Computed values

We ran HSE06 on O vacancy in CdCON2H4Cl2 (P-1) (remark: further charges may be stable) and found that its (0/+2) CTL above the VBM is 1.47 eV and its (0/+2) CTL below the CBM is 3.78 eV.
When an Oᵢ center in CaTe₂O₅ (P2₁/c, No. 14) is calculated with r2SCAN with HSE06 band edges, the (0/+2) CTL above the VBM is 0.50 eV, the (0/+2) CTL below the CBM is 4.22 eV, the (-2/0) CTL above the VBM is 2.59 eV and the (-2/0) CTL below the CBM is 2.12 eV.
We ran HSE06 on an In_Cu center in AlInCu₂Te₄ (I4̄2m, No. 121) (remark: further charges may be stable) and found that its (+1/+2) CTL above the VBM is 1.11 eV, its (+1/+2) CTL below the CBM is 0.08 eV, its (0/+1) CTL above the VBM is 1.17 eV and its donor ionization energy (0/+1) is 0.02 eV.
When Al on Zn's site in ZnAl10O16 (R3m) is calculated with DD-RSH-CAM (remark: further charges may be stable), the (-1/+1) CTL above the VBM is 8.01 eV and the (-1/+1) CTL below the CBM is 0.50 eV.
We ran HSE06 on an Al_Mg center in Zn₂MgTe₃ (Cc, No. 9) and found that its (-1/+1) CTL above the VBM is 2.38 eV and its (-1/+1) CTL below the CBM is 0.21 eV.
When N vacancy in Li3BN2 (P21/c) (site 4e at 0.49 0.2 0.13) is calculated with HSE06 (remark: further charges may be stable), the (0/+1) CTL above the VBM is 3.50 eV, the donor ionization energy (0/+1) is 1.20 eV, the acceptor ionization energy (-1/0) is 4.16 eV and the (-1/0) CTL below the CBM is 0.54 eV.
When a Li_Zn center in GaInZn₃O₆ (R3m, No. 160) (on the 3a site, fractional coordinates 0, 0, 0.12) is calculated with DD-RSH-CAM, the (0/+1) CTL above the VBM is 1.22 eV, the donor ionization energy (0/+1) is 2.98 eV, the acceptor ionization energy (-1/0) is 1.81 eV and the (-1/0) CTL below the CBM is 2.39 eV.
We ran PBE0 on the (Y_Zr + Ta_Zr) complex in monoclinic ZrO₂ and found that its (0/+1) CTL above the VBM is 0.72 eV and its acceptor ionization energy (-1/0) is 5.14 eV.
We ran HSE06 on a Cl_O center in SnHfO₄ (Cmmm, No. 65) (Wyckoff 4i, at 0 0.31 0 in direct coordinates) (remark: further charges may be stable) and found that its (0/+1) CTL above the VBM is 4.10 eV and its donor ionization energy (0/+1) is 0.02 eV.
When a Ge_Zn center in kesterite-type ZnAg₂GeS₄ is calculated with HSE06 (remark: further charges may be stable), the (0/+2) CTL above the VBM is 1.12 eV and the (0/+2) CTL below the CBM is 1.04 eV.
When a vanadium-on-Mg antisite defect in VMgBiO₅ (P2₁/c, No. 14) is calculated with HSE06 (remark: further charges may be stable), the (+2/+3) CTL above the VBM is 0.71 eV, the (+2/+3) CTL below the CBM is 3.69 eV, the (+1/+2) CTL above the VBM is 1.67 eV, the (+1/+2) CTL below the CBM is 2.73 eV, the (0/+1) CTL above the VBM is 3.44 eV and the donor ionization energy (0/+1) is 0.96 eV.
We ran r2SCAN with HSE06 band edges on an Al_Mg center in ZnCdMg₆O₈ (P4/mmm, No. 123) (Wyckoff 1b, (x, y, z) = (0, 0, 0.5)) and found that its (0/+1) CTL above the VBM is 2.94 eV and its donor ionization energy (0/+1) is 0.02 eV.